Within PBEsol, orthorhombic Ge1 Li2 S4 Zn1 (space group Ama2) is found to have a formation energy of -0.89 eV/atom.
Within PBEsol+U, tetragonal Li3 O4 U1 (space group I4/mmm) is found to have a largest spin moment on one atom of 0.806 μB.
Within HSE06, WMo2SiN2 (space group P4mm) (remark: doubtful: it includes the strain energy of another functional's geometry) is found to have a formation energy of -0.07 eV/atom.
rhombohedral Ge4 Ir3 (space group R-3m) was studied in MACE-MPA-0 (machine-learned potential), where its volume equals 17.0 Å³/atom.
tetragonal Ag3 Mn1 (space group P4/mmm) was studied in PBEsol, where its computed band gap equals 0.00 eV.
Zr5Ru4Co (space group P4/mmm) was studied in SevenNet-l3i5 (machine-learned potential), where its lowest optical phonon at the zone centre (negative if imaginary) equals 31.04 cm⁻¹.
tetragonal Ce1 Co2 Ga2 (space group I4/mmm) was studied in PBEsol (remark: without LO-TO splitting), where its highest zone-center phonon frequency equals 295 cm-1.
Within AM05, Ca3YPt4 (space group I4/mmm) (+0.75% uniaxial strain along [001]) is found to have a computed band gap of 0.00 eV.